First-principles data

At the PBEsol level, Sn2In5Sr (#139) shows an E_f of -0.2 eV per atom.